Simulation summary

Nb$_{2}$RuCo$_{3}$ (space group R$\bar{3}$m, no. 166), (0001)-plane biaxial strain: +3% / WC / average DOS within approximately ±0.2 eV of the Fermi level: 1.639 states/eV per atom
Mo$_{2}$AlN (space group P6$_{3}$/mmc, no. 194) / PBEsol / average DOS within approximately ±0.2 eV of the Fermi level: 0.786 states/eV per atom
Ti$_{2}$AuNiCu$_{2}$In$_{2}$ (space group P$\bar{4}$m2, no. 115), in the unit cell of Zr$_{2}$AuNiCu$_{2}$In$_{2}$ / HSE06 / average DOS within approximately ±0.2 eV of the Fermi level: 0.260 states/eV per atom
Ta2HfSiC4 (space group P3m1) / N12-SX / average DOS within approximately ±0.2 eV of the Fermi level: 0.250 states/eV per atom
Rh2Au (space group P-3m1) / PBEsol / average DOS within approximately ±0.2 eV of the Fermi level: 1.335 states/eV per atom / mean carrier speed at the Fermi energy: 3.550 10⁵ m/s / shear modulus (VRH average): 95.35 GPa / Young's modulus (Voigt–Reuss–Hill average): 252.7 GPa / C$_{11}$: 407.0 GPa / C$_{12}$: 179.6 GPa
Y$_{3}$Au (space group Cmcm, no. 63) / N12 / average DOS within approximately ±0.2 eV of the Fermi level: 1.398 states/eV per atom
CrGa$_{2}$S$_{4}$ (space group P$\bar{3}$m1, no. 164) / r2SCAN+rVV10 / average DOS within approximately ±0.2 eV of the Fermi level: 0.520 states/eV per atom / spin polarization near the Fermi level: 76.83 % / max. atomic spin moment m$_{s}$: 3.497 μB
Pt$_{3}$S$_{4}$ (space group C2/m, no. 12) / rev-vdW-DF2 / average DOS within approximately ±0.2 eV of the Fermi level: 0.427 states/eV per atom
Ti5Pd (space group P4/mmm), -0.8% uniaxial strain along [001] / PBEsol / average DOS within approximately ±0.2 eV of the Fermi level: 1.288 states/eV per atom / E(ε) − E(0): 0.368 meV atom⁻¹ / tension-positive uniaxial stress: -0.437 GPa
V4Mo3 (space group I4/mmm) / PBEsol / average DOS within approximately ±0.2 eV of the Fermi level: 0.927 states/eV per atom
Y$_{2}$CoNi (space group P4/mmm, no. 123) / r2SCAN+SOC / average DOS within approximately ±0.2 eV of the Fermi level: 0.508 states/eV per atom / max. atomic spin moment m$_{s}$: 1.441 μB / maximum absolute site-resolved orbital moment m$_{orb}$: 0.050 μB
Sn4SSeTe2 (space group P4/mmm), on the lattice of Ge4SSeTe2 / PBEsol / average DOS within approximately ±0.2 eV of the Fermi level: 0.164 states/eV per atom
AuBi (space group P63/mmc) / WC+SOC / average DOS within approximately ±0.2 eV of the Fermi level: 0.423 states/eV per atom
IrPd7 (space group Fm-3m) / vdW-DF2 / average DOS within approximately ±0.2 eV of the Fermi level: 1.982 states/eV per atom / shear modulus (VRH average): 34.32 GPa / Young's modulus (Voigt–Reuss–Hill average): 94.55 GPa / C$_{11}$: 151.3 GPa / C$_{12}$: 117.1 GPa / C$_{44}$: 54.49 GPa
Ti$_{4}$GaSiC$_{2}$ (space group P$\bar{6}$m2, no. 187), in the unit cell of Ti$_{4}$CdSiC$_{2}$ / HISS / average DOS within approximately ±0.2 eV of the Fermi level: 0.287 states/eV per atom
GaB2As2Sb (space group Imm2), +0.5% biaxial strain in the (100) plane / mTASK / average DOS within approximately ±0.2 eV of the Fermi level: 0.046 states/eV per atom
Ni$_{7}$Cu$_{3}$ (space group C2/m, no. 12) / BEEF-vdW / average DOS within approximately ±0.2 eV of the Fermi level: 1.170 states/eV per atom / spin polarization near the Fermi level: -65.79 % / max. atomic spin moment m$_{s}$: 0.523 μB
NiAs-type NbS, uniaxial strain ∥ [1$\bar{1}$00]: +3%, transverse dimensions constant / PBEsol / average DOS within approximately ±0.2 eV of the Fermi level: 0.665 states/eV per atom / mean carrier speed at the Fermi energy: 5.173 10⁵ m/s / E(ε) − E(0): 10.61 meV atom⁻¹ / tension-positive uniaxial stress: 7.434 GPa
Gd$_{3}$Te$_{2}$F$_{4}$ (space group I4/mmm, no. 139) / HSE06 / average DOS within approximately ±0.2 eV of the Fermi level: 0.235 states/eV per atom / spin polarization near the Fermi level: 77.34 % / max. atomic spin moment m$_{s}$: 7.115 μB
Sr$_{2}$RuS$_{4}$ (space group I4/mmm, no. 139) / WC / average DOS within approximately ±0.2 eV of the Fermi level: 0.713 states/eV per atom
Zr$_{2}$Co$_{2}$Sn (space group P4/mbm, no. 127), ε_[001] = +1.5%, uniaxial / r²SCAN / average DOS within approximately ±0.2 eV of the Fermi level: 0.794 states/eV per atom / E(ε) − E(0): 1.408 meV atom⁻¹ / tension-positive uniaxial stress: 1.712 GPa
CuCo$_{5}$ (space group Cmmm, no. 65) / r²SCAN / average DOS within approximately ±0.2 eV of the Fermi level: 0.670 states/eV per atom / spin polarization near the Fermi level: -61.10 % / max. atomic spin moment m$_{s}$: 1.991 μB
HfFe$_{3}$PtNi (space group Pmm2, no. 25), 2.5 GPa / r²SCAN / average DOS within approximately ±0.2 eV of the Fermi level: 0.631 states/eV per atom / spin polarization near the Fermi level: -38.15 % / max. atomic spin moment m$_{s}$: 2.945 μB
Pt2Mo-type VNi2 (space group Immm) / LDA / average DOS within approximately ±0.2 eV of the Fermi level: 0.855 states/eV per atom / mean carrier speed at the Fermi energy: 3.506 10⁵ m/s
TiMn2Se6 (space group P-3m1) / r²SCAN / average DOS within approximately ±0.2 eV of the Fermi level: 0.290 states/eV per atom / spin polarization near the Fermi level: 63.92 % / max. atomic spin moment m$_{s}$: 3.385 μB
WCo$_{2}$Al (space group Fm$\bar{3}$m, no. 225), in the unit cell of TaCo$_{2}$Al / TM / average DOS within approximately ±0.2 eV of the Fermi level: 0.553 states/eV per atom / mean carrier speed at the Fermi energy: 3.328 10⁵ m/s / spin polarization near the Fermi level: 68.73 % / max. atomic spin moment m$_{s}$: 1.273 μB
Mn4CoIr3 (space group I4/mmm) / PBEsol / average DOS within approximately ±0.2 eV of the Fermi level: 0.703 states/eV per atom / spin polarization near the Fermi level: 77.18 % / max. atomic spin moment m$_{s}$: 3.167 μB / local orbital moment on the most magnetic species: 0.079 μB / shear modulus (VRH average): 96.63 GPa / Young's modulus (Voigt–Reuss–Hill average): 255.4 GPa
HoInSe$_{2}$ (space group R$\bar{3}$m, no. 166) / PBEsol (remark: doubtful) / average DOS within approximately ±0.2 eV of the Fermi level: 1.773 states/eV per atom
ScTiSnN (space group P$\bar{3}$m1, no. 164) / PBEsol / average DOS within approximately ±0.2 eV of the Fermi level: 0.474 states/eV per atom / shear modulus (VRH average): 86.45 GPa / Young's modulus (Voigt–Reuss–Hill average): 213.1 GPa / C$_{11}$: 249.2 GPa / C$_{12}$: 81.89 GPa / C$_{13}$: 69.21 GPa
Ru$_{5}$Co$_{2}$Ni (space group R$\bar{3}$m, no. 166) / SCAN+rVV10 / average DOS within approximately ±0.2 eV of the Fermi level: 0.898 states/eV per atom / spin polarization near the Fermi level: -5.47 % / max. atomic spin moment m$_{s}$: 2.111 μB
AuSi$_{4}$Sb$_{2}$ (space group C2/m, no. 12), (001)-plane biaxial strain: -2% / mBEEF / average DOS within approximately ±0.2 eV of the Fermi level: 0.260 states/eV per atom
W$_{4}$Ir$_{2}$PtAg (space group Pmm2, no. 25), (001)-plane biaxial strain: +1% / r²SCAN / average DOS within approximately ±0.2 eV of the Fermi level: 0.500 states/eV per atom / E(ε) − E(0): 5.772 meV atom⁻¹ / average of the two in-plane principal stresses (tension taken as positive): 6.054 GPa